Simulation summary

When BiSI (Pnma) is measured, the density is 6.87 g/cm³ (298 K, X-ray). bismuth sulfoiodide in No. 59 was studied in r2SCAN+rVV10, where its theoretical density equals 5.77 g/cm^3, its signed distance to the hull of all other phases (positive above) equals 48 meV/atom and its crystal binding energy relative to isolated atoms equals 2.81 eV atom⁻¹.
Sr$_{7}$H$_{12}$Br$_{2}$ in No. 174 was studied in r2SCAN, where its theoretical density equals 3.72 g/cm^3, its signed distance to the hull of all other phases (positive above) equals -7 meV/atom and its crystal binding energy relative to isolated atoms equals 3.00 eV atom⁻¹.
B2 ZnYb was studied in PBEsol with the coupling to phonons, where its Sommerfeld coefficient equals 4.19 mJ/(mol K²).
Within r2SCAN+rVV10, CuNa$_{2}$As in No. 63 is found to have a theoretical density of 3.76 g/cm^3, a signed distance to the hull of all other phases (positive above) of -28 meV/atom and a crystal binding energy relative to isolated atoms of 2.81 eV atom⁻¹.
AlLiK$_{2}$P$_{2}$ in No. 72 was studied in r2SCAN+rVV10, where its theoretical density equals 2.13 g/cm^3, its signed distance to the hull of all other phases (positive above) equals -81 meV/atom and its crystal binding energy relative to isolated atoms equals 3.18 eV atom⁻¹.
Within r2SCAN, beryllium hydride in No. 122 is found to have a modulus of rigidity (G) of 24 GPa and a Young's modulus of 53 GPa.
Within r2SCAN+rVV10, Ta$_{2}$Si$_{2}$C$_{3}$P$_{2}$ in No. 164 is found to have a flat-surface absorptance averaged over the solar spectrum of 57 %, a plasmonic quality factor −ε$_{1}$/ε$_{2}$ at 633 nm of 0.00 and an optical reflectance for 633 nm light of 43 %.
Within r2SCAN+rVV10, NaLiAs2Se4 in Pc is found to have a theoretical density of 4.31 g/cm^3, a signed distance to the hull of all other phases (positive above) of 5 meV/atom and a crystal binding energy relative to isolated atoms of 3.10 eV atom⁻¹.